DFT results

When wurtzite AlN with B on 8.33% of the cation sites ((0001) film at -2% biaxial strain, one quasi-random Al44B4N48 cell) is calculated with DFT-LDA (remark: not checked against measurements), the longitudinal acoustic velocity along c (open circuit) is 11.51 km/s. When the aqueous equilibrium [Cu(H2O)4]⁺ + CHN4⁻ ⇌ [Cu(CHN4)(H2O)2] + 2 H2O (ligand, in any protonation state: tetrazolate) is calculated with ωB97M-V/SMD//B3LYP-D4 with 12 explicit outer waters plus a DLPNO-CCSD(T) correction found without them (remark: the same calculation in ωB97M-V/SMD missed its lab check; the method's mean absolute error on like measurements is 2.3 log units), the log10 K_assoc at T = 25 °C is 7.3. We ran HSE on the hydrogen interstitial in hafnium zirconate (HfZrO4) in No. 7 (total magnetic moment 0 μB for q = +1 and 1 μB for q = 0) (remark: one charge is never the lowest (negative U); such values missed their lab check) and found that its E_rel (q = +1, from the q = 0 geometry) is 1.21 eV, its dimensionless Huang–Rhys coupling constant S for the defect relaxing in charge state +1 from its charge 0 geometry is 24, its effective phonon energy ħΩ in charge state +1, along the +1/0 configuration coordinate is 45 meV and its effective phonon energy ħΩ in charge state 0, along the +1/0 configuration coordinate is 42 meV. When the surface reaction SiF2* → SiF* + F* on the Si-terminated IrSi(011) surface (axes b < a < c) is calculated with optB88-vdW//rev-vdW-DF2 (remark: not checked against measurements), the ΔE_r (each adsorbed species calculated separately) is 0.16 eV.